DFT results

ZrIr2 (Fd-3m) | r²SCAN | calculated Eg 0.00 eV; vs lab value: band gap = 0 eV (Laves, a metal, no gap)
Ba2AuN2 (C2/c), (010) surface, 4.3 Å film | HSE | calculated Eg 0.18 eV
K4InBr2Cl3 (C2/m) | r²SCAN+D3(BJ) | calculated Eg 3.56 eV
Zr₆AuAg(100) slab (No. 139), 11.2 Å thick | HSE | calculated Eg 0.00 eV
SrMgZn₂Ge₂(11-20) slab (No. 164), 8.6 Å thick | r²SCAN+SOC (remark: doubtful: the gap is so narrow that the bands may be crossed or inverted) | calculated Eg 0.10 eV
V₂Sn₃S₁₀ (No. 12), free-standing 2D crystal, 2-layer | PBEsol+DMFT | calculated Eg 0.00 eV
Ti5AlPb2 (I4/mcm), (101) surface, 4.6 Å film | HSE | calculated Eg 0.00 eV
WPt₅Zn₄(110) slab (No. 123), 7.9 Å thick | r²SCAN | calculated Eg 0.00 eV
YNi₂CuGa₄(10-10) slab (No. 166), 3.5 Å thick | HSE | calculated Eg 0.00 eV
In₅NP₂Sb₂ (No. 160) | HSEsol | calculated Eg 0.00 eV
Cs₃PtO₄(100) slab (No. 139), 13.5 Å thick | HSE | calculated Eg 0.00 eV
YScRuAg (P4mm), (110) surface, 11.7 Å film | r²SCAN+rVV10 | calculated Eg 0.00 eV
Sc4SiTe3 (I4/mmm), (100) surface, 14.2 Å film | r²SCAN | calculated Eg 0.00 eV
SrCaCl₄ (No. 65) | rSCAN | calculated Eg 5.90 eV
YPt₂Ge(001) slab (No. 62), 8.3 Å thick | HSE | calculated Eg 0.00 eV
hexagonal terbium(III) oxide(10-11) slab, 8.3 Å thick | GGA-PBEsol | calculated Eg 0.00 eV; vs lab value: bulk Tb2O3 (Ia-3): band gap = 3.8 eV
CuGa₂AsSe₂(010) slab (No. 36), 10.3 Å thick | HSE | calculated Eg 1.64 eV
EuPdP (No. 194) | HSE12 | calculated Eg 0.00 eV
CoPd, (10-10) surface slab, t_film ≈ 9 Å, surface ∥ parent {211}_cubic, outermost Pd → Ir | HSE | calculated Eg 0.00 eV
Sc5HfN4, (100) film, about 13 Å thick (on the ordered crystal's own axes), with Bi for the outermost Sc | DFT-LDA | calculated Eg 0.00 eV
Ni₂PTe₂ (No. 194), free-standing 2D crystal, thickness 1 layer | HSE06+D3(BJ) | calculated Eg 0.00 eV
Ru₄Rh (No. 164) | HSE | calculated Eg 0.00 eV
InGaTe, (11-20) surface slab, thickness ≈ 8 Å, Y substituted for the outermost In | r²SCAN | calculated Eg 0.00 eV
Sc₃NiZn₂(110) slab (No. 123), 4.6 Å thick | r²SCAN | calculated Eg 0.00 eV
Mg₅Zn(10-10) slab (No. 155), 9.2 Å thick | HSE | calculated Eg 0.00 eV
MgCoO3 (R-3), (0001) surface, 9.0 Å film | PBEsol+DMFT | calculated Eg 0.00 eV
1T-hafnium disulfide | PBE0@PBE | calculated Eg 2.62 eV; vs lab value: band gap = 1.96 eV (n-type)
La8As4Sb3P (I4/mmm) | HSE | calculated Eg 0.00 eV
cubic CaZrF6 (Fm-3m), (110) surface, 12.0 Å film | HSE | calculated Eg 7.97 eV
WAg (Cmme), (100) surface, 4.7 Å film | HSE | calculated Eg 0.00 eV
NbW₂Mo₄(100) slab (No. 69), 7.9 Å thick | GGA-PBEsol | calculated Eg 0.00 eV
Y₃Sc₂ (No. 166) | r²SCAN+SOC | calculated Eg 0.00 eV